{"formula": "BaRaPd2O6", "sg": "P3m1", "xc": "DFT-LDA", "remark": "doubtful: it includes the strain energy of another functional's geometry", "enthalpy of formation [eV/atom]": -1.81}